{"compound": "hydrolysis of the Si–Ge bond in the SiGe cluster model SiH2(OH)-Ge(SiH3)3 by H2O in aqueous solution", "system": "extra explicit H2O: 3, medium: pure water, mechanism: direct with no adduct, not the lowest path found", "method": "LC-ωPBE-D3(BJ)/SMD//B3LYP-D4", "remark": "this method missed its lab check; ωB97M-V's barriers for Ge and SiGe are far above those from measured etch rates", "maximum Gibbs energy rise from the reactants or any minimum to a later transition state at 25 °C [kJ/mol]": 70.0}
{"compound": "aqueous-phase breaking of the Si-Cl bond of SiH3-Cl by the F⁻ ion", "system": "extra explicit waters: 3, etchant: 1 M, mechanism: associative", "method": "DLPNO-CCSD(T)/CBS//B3LYP-D4 plus ωB97M-V/SMD solvation", "remark": "this method missed its lab check; rough, as its top isn't a saddle", "maximum Gibbs energy rise from the reactants or any minimum to a later transition state at 25 °C [kJ/mol]": 31.4, "common logarithm of the transition-state theory (TST) rate per bond per second in 1 molar etchant at 25 °C": 7.3}
{"compound": "aqueous cleavage of the B-O bond of [B(OH)F2-OSiH3]⁻ (a cluster model of borosilicate glass) by F⁻", "system": "with 3 extra explicit water molecules and 1 M etchant, via a direct route with no adduct, other than the lowest route identified", "method": "ωB97M-V/C-PCM//B3LYP-D4", "remark": "this method missed its lab check; continuum solvation is poor at so high a charge", "maximum Gibbs energy rise from the reactants or any minimum to a later transition state at 25 °C [kJ/mol]": 162.9}
{"compound": "HF attack on a SiH2(OH)-Ge(GeH3)3 cluster representing SiGe with Si–Ge bond rupture in aqueous medium", "system": "extra explicit waters: 3, etchant: 1 M, mechanism: associative", "method": "r2SCAN-D4/SMD//B3LYP-D4", "remark": "this method missed its lab check; ωB97M-V's barriers for Ge and SiGe are far above those from measured etch rates", "maximum Gibbs energy rise from the reactants or any minimum to a later transition state at 25 °C [kJ/mol]": 49.2, "common logarithm of the transition-state theory (TST) rate per bond per second in 1 molar etchant at 25 °C": 4.2}